Crystal  Space group  System  Functional  Remark  Result  experiment
Cd4OF6  P42/nmc  H substituting for F (site 1 of 2), 1 in 24  r2SCAN  -  ΔE<sub>sub</sub> 4.20 eV  -
ReSeTe  P-1  2D form, 2 layers  HSEsol  -  conduction band minimum below the vacuum level 3.79 eV  -
ZnAl2SeTe3  P1  -  r2SCAN  -  incompressibility 37 GPa  -
TaNi<sub>2</sub>Al (110) surface  Fm-3m  10.5 Å film  HSEsol+SOC  -  calculated energy gap 0.00 eV  bulk TaNi2Al (Heusler, Fm-3m): band gap 0 eV (a metal, no gap)
CuHg<sub>2</sub>GaTe<sub>4</sub>  I-4  substitutional zinc on the copper site (ZnCu), 1 in 5  r2SCAN  -  unit cell dimension a 6.365 angstrom; unit-cell parameter c 12.45 angstrom; doped-site bond distance d<sub>avg</sub>, averaged over the 4 nearest neighbours 2.658 angstrom; relative change in mean atomic volume 1.375 %  -
K<sub>4</sub>Pd<sub>2</sub>H<sub>6</sub>BrCl  Imm2  -  HSE03  doubtful  electron effective mass 0.69 m_0  -
ZrNbTe4  P-3m1  Ta substituting for Nb, 1 in 4  PET-OMat-S (machine-learned potential)  doubtful: it includes the strain energy of another functional's geometry  ΔE<sub>sub</sub> 0.28 eV  -
YbAgBi  P63mc  (10-10) surface, 8.3 Å film  r2SCAN  -  calculated energy gap 0.00 eV  -
NaFeP (101) surface  P4/nmm  9.8 Å film  WC  doubtful  E<sub>vac</sub> − E<sub>F</sub> 3.96 eV  -
Y<sub>4</sub>Ga<sub>2</sub>SnGe<sub>3</sub>  Cm  -  MACE-MPA-0 (machine-learned potential)  -  incompressibility 69 GPa  -
Y<sub>3</sub>AuAl<sub>3</sub>Si<sub>2</sub>  P31m  neutral gold vacancy (VAu), 54-atom cell  r2SCAN  -  average DOS within approximately ±0.4 eV of the Fermi level 0.395 states/eV per atom  -
Ca<sub>4</sub>Ta<sub>4</sub>SO<sub>13</sub>  Pmma  far pair  r2SCAN+rVV10  -  calculated largest spacing between adjacent energy levels near the Fermi level 1.537 eV; calculated HOMO-LUMO energy gap ΔE<sub>HL</sub> 1.537 eV  -
WFePt2  P4/mmm  -  MS-PBEl  doubtful: it includes the strain energy of another functional's geometry  formation energy -0.32 eV atom⁻¹  -
Zr3NO  R-3  neutral Zr interstitial, 30-atom cell, from the pure elements  vdW-DF3-opt1  doubtful: it includes the strain energy of another functional's geometry  E<sub>form</sub> 4.58 eV  -
Hg2Zn2SeTe3  R3m  As substituting for Se, 1 in 4  HSE06  -  ΔE<sub>sub</sub> 1.65 eV  -
CoCu2Al2  I4mm  -  HISS  -  calculated energy gap 0.00 eV  -